Computed values

one V atom on a free-standing octahedral (1T) PtSe2 monolayer missing one Se atom from the upper face and a nearest Se atom from the lower face by RPBE on r2SCAN+rVV10 geometries (remark: the same calculation in r2SCAN+rVV10 missed its lab check; a lower state that displaces an atom of the sheet isn't counted) -> binding energy (at its deepest site, against the free atom, positive if bound) 4.46 eV, energy relative to an adatom on the pristine sheet (at its deepest site) -1.98 eV
gas-phase dissociation TaCl4(SMe)⁺ → TaCl4⁺ + SMe by ωB97M-V//ωB97X-D3(BJ) (remark: not checked against measurements) -> dissociation energy at 0 K 1.09 eV
reaction HfF2(OH)2(g) + e⁻ → HfF(OH)2⁻(g) + F(g) by B2GP-PLYP-D3(BJ)//ωB97X-D3(BJ) (remark: not checked against measurements) -> thermochemical threshold energy at 0 K 6.24 eV
cubic Si (silicon) (#227), interstitial Zn at the 30° Shockley partial, Burgers vector 1/6⟨112⟩, line along ⟨110⟩, glide plane (111), core structure: glide set, with its core atoms paired along the line, one defect per 15.4 Å of line by DFT (r2SCAN) (remark: this method missed its lab check) -> binding energy to the dislocation (positive if they attract, Fermi level 0.14 eV above the valence band) 1.04 eV, binding energy to the dislocation (positive if they attract, Fermi level 0.73 eV above the valence band) 1.30 eV
amorphous indium gallium zinc oxide with an atomic ratio of In:Ga:Zn = 10:1:1, O atom (bonded to 4 In; 3.20 Å from the defect) at interstitial H (charge -1; as H on metal; nearest metals In at 1.8 Å, In at 2.1 Å, In at 2.9 Å, In at 2.9 Å and In at 3.2 Å) by DFT (r2SCAN) (remark: such values missed their lab check; a learned potential made the glass; usually not the lowest form at this charge) -> quadrupole coupling C_Q of ¹⁷O 2.17 MHz, field-gradient asymmetry η 0.67
the reaction Ru(C2H5)Cp(CO)2* + O* → Ru(CH3CH)Cp(CO)2* + OH* on Ru(0001) precovered with 5.0 O per nm², 1.59 nm² cell by rev-vdW-DF2 (remark: this method missed its lab check on clean surfaces' barriers) -> activation barrier from the separately adsorbed reactants 1.08 eV
WSe2 (2H, freestanding monolayer, 4% biaxial tension) with C in place of one Se atom by hybrid DFT (HSE06) -> most stable charge with Fermi level in mid gap 0.00 e, highest stable charge 0.00 e, lowest stable charge -1 e
SiO2(101) (α-cristobalite, single SiOH: 4.9 nm⁻²), C atom (in a molecule with no bond to the surface; bonded to 3 H and C; one of 6 alike) of intact adsorbed SiH2(NHtBu)2, coverage = 0.61/nm2 by HSE06 ΔSCF on r2SCAN+rVV10 geometries (remark: its lab check passed, but had no case like this) -> core-level C 1s binding energy (from the vacuum level of the adsorbate-free surface, calibrated to one measured line) 290.42 eV
the aqueous cleavage of the Ge-H bond of Ge(GeH3)(OH)2-H (a cluster model of germanium) by HF, 3 further explicit waters, etchant at 1 mol/L, associative path by ωB97M-V/C-PCM//B3LYP-D4 (remark: this method missed its lab check) -> Gibbs energy of the reactant complex relative to the separated reactants (25 °C) 21.9 kJ/mol, Gibbs energy of the intermediate relative to the separated reactants (adduct, 25 °C) 60.7 kJ/mol, Gibbs energy of the second transition state relative to the separated reactants (Ge-H breaks and H transfer, 25 °C) 113.7 kJ/mol, Gibbs energy of the product complex relative to the separated reactants (25 °C) -19.9 kJ/mol
gaseous Zr(MeCp)2⁻, quartet, anion of: bis(methylcyclopentadienyl)zirconium by PBE0-D3(BJ)//ωB97X-D3(BJ) -> electronic energy of the doublet relative to the quartet 0.39 eV
gas-phase reaction CFCl3 → CFCl2 + Cl by CCSD(T)//PBE0-D3(BJ) -> bond dissociation enthalpy at 298 K 309.3 kJ/mol
wurtzite gallium(III) nitride (#186), In_Ga-v_N, net magnetization 1 μB (q = +2), 0 μB (q = +1) by DFT (r2SCAN) (remark: one charge would lose its carrier to a band; from an extrapolated curve; such values missed their lab check) -> relaxation energy (charge +2, from the geometry of charge +1) 0.54 eV, Huang Rhys factor (charge +2, from the geometry of charge +1) 23
cubic NiSi2 (nickel disilicide) (#225), free-standing 0.86 nm diameter [100] nanowire, 24 atoms per unit cell, composition Ni8Si16 by RPBE on rescaled r2SCAN geometries (remark: not checked against measurements; run without spin, though it may be magnetic) -> excess energy over the bulk crystal (0 K) 0.503 eV/atom, excess energy per nominal surface area (0 K) 1.29 J/m²
product complex for the gas-phase ligand-exchange reaction Ta(CH3)3Cl2 + AlH3 → TaH(CH3)3Cl + AlH2Cl, 2S+1 = 1 by ωB97M-V//ωB97X-D3(BJ) (remark: not checked against measurements) -> enthalpy at 298 K relative to the separated reactants -109.2 kJ/mol
free-standing (101) slab of tetragonal (P42/nmc) Hf0.5Zr0.5O2 with 5 cation layers, alternating Hf/Zr planes, coverage of 1 O_ads (peroxo) per 45 Å² per side, indexed to a 3.6 × 3.6 × 5.2 Å cell by r2SCAN+rVV10 (remark: not checked against measurements) -> mean bond length of O bound to 3 cations (at the surface) 2.17 Å, mean Bader charge of O bound to 3 cations (at the surface) -1.33 e, mean bond length of O bound to 4 cations (at the surface) 2.20 Å, mean Bader charge of O bound to 4 cations (at the surface) -1.34 e, mean bond length of peroxide O bound to 1 cation (at the surface) 2.05 Å, mean Bader charge of peroxide O bound to 1 cation (at the surface) -0.62 e
amorphous Si3N4, surface groups: 4.3 NH2/nm² + 4.3 NH/nm², reaction N-H* + Ru(EtCp)2 → N-Ru(EtCp)* + EtCpH (Ru(EtCp)2 = bis(ethylcyclopentadienyl)ruthenium) at a full inhibitor layer of acetic acid (bound by AcOH + NH2* → C2H3O2* + NH3; 4.3 per nm²), 10 Pa gas pressure, 1.16 nm² cell by transition-state theory on r2SCAN+rVV10 (remark: not checked against measurements; a spectator ligand has slipped on or left its metal; its edge-sharing tetrahedra may be unusually reactive; one patch of a glass that a learned potential made; the slab has a lower form; with estimated vibrations) -> log10 of the net rate per site in s⁻¹, ignoring competing reactions (150 °C) -27.3, log10 of the net rate per site in s⁻¹, ignoring competing reactions (250 °C) -22.3, log10 of the net rate per site in s⁻¹, ignoring competing reactions (350 °C) -19.0
C at a subsurface interstitial site of Si-terminated tetragonal WSi2(112), 1.2 × 10¹⁴ C atoms/cm², most stable position down to a depth of 2.15 Å by rev-vdW-DF2 (remark: this method missed its lab check on pure metals) -> absorption energy (C taken from gaseous CH4 minus 2 H2, negative if exothermic) 2.85 eV, energy relative to C on the surface 0.71 eV
amorphous Al2O3 with 7.2 OH groups/nm², O atom (in CO2; bonded to C; accepting 2 H bonds from O) of reacted CO2 (turned into CHO3 (with OH from the slab, on Al)), coverage = 0.90/nm2 by HSE06 ΔSCF on r2SCAN+rVV10 geometries (remark: not checked against measurements; one small patch, and a learned potential made the glass; the surface is metastable, as it has a lower form; other products may be lower) -> core-level O 1s binding-energy shift (relative to O bonded to C in gaseous CO2) -4.12 eV
zero-bias MIM junction of FE Hf0.5Zr0.5O2(001) (Pca2_1) with W(110) on both sides, 8 cation planes thick, ordered alloy, bcc W strained to fit the film, abrupt single-domain model, polarization counted from cubic fluorite, with 1 O added for each outermost cation at its top interface, polarized toward the top interface by PBEsol on r2SCAN+rVV10 geometries (remark: not checked against measurements) -> out-of-plane electric field in the film (negative if it opposes the polarization) -0.3 MV/cm
monoclinic hafnia, C_O-v_O, charge +1, spin 1/2, on the O site with 4 Hf at a mean 2.20 Å and the O site with 3 Hf at a mean 2.08 Å, about C1 symmetry, nucleus: O with 3 Hf at 2.01 to 2.17 Å, 3.03 Å from the atom with the most spin by hybrid DFT (HSE06) (remark: this charge is never the stable one) -> isotropic ¹⁷O hyperfine coupling a -4.36 MHz, axial ¹⁷O hyperfine coupling b (A∥ = a + 2b) -3.60 MHz, quadrupole coupling eQVzz/h of ¹⁷O 0.94 MHz, field-gradient asymmetry η 0.19, net spin on the atom (in its Voronoi cell) 0.020 electrons, net s spin on the atom (in its PAW sphere) 0.001 electrons
unsupported ultrathin film of rutile-phase SnO2 (P42/mnm) consisting of 6 cation planes parallel to (100), cell: 2×1, cell area: 30 Å², NH3 uptake: 2 per face per cell by r2SCAN+rVV10 (remark: not checked against measurements; sensitive to the arrangement of H; the k-mesh can miss a band edge) -> ionisation energy (mean of both faces) 4.92 eV, electron affinity (mean of both faces) 2.69 eV, calculated band gap (counting any surface states) 2.23 eV
zinc blende Al0.67Sc0.33N with Be on 2.08% of the cation sites and O on 2.08% of the anion sites, stress-free, one quasi-random Al31Sc16BeN47O cell by r2SCAN+rVV10 -> mean Bader charge of Al 2.48 e, mean Bader charge of Sc 1.87 e, mean Bader charge of Be 1.73 e, mean Bader charge of N -2.28 e, mean Bader charge of O -1.66 e
the reaction Al(CH3)2(Cp)* → Al(CH3)(Cp)* + CH3* on Al-terminated RuAl(100) by r2SCAN+rVV10//rev-vdW-DF2 (remark: the same calculation in rev-vdW-DF2 missed its lab check) -> activation barrier from the adsorbed reactant 0.79 eV, energy of the transition state relative to the gas-phase reactant -0.80 eV
polar orthorhombic (Pca21) HfO2 with Ni on 3.12% of the cation sites and compensating vacancies on 1.56% of the O sites, stress-free, one quasi-random Hf31NiO63 cell, uniform polarization reversal with the polar and spacer layers swapping roles by DFT (r2SCAN) (remark: the same calculation in r2SCAN+rVV10 missed its lab check; another path to the same state is lower; real films switch at far lower fields) -> intrinsic coercive field from the path's steepest slope (forward) 18.6 MV/cm, intrinsic coercive field from the path's steepest slope (backward) 14.4 MV/cm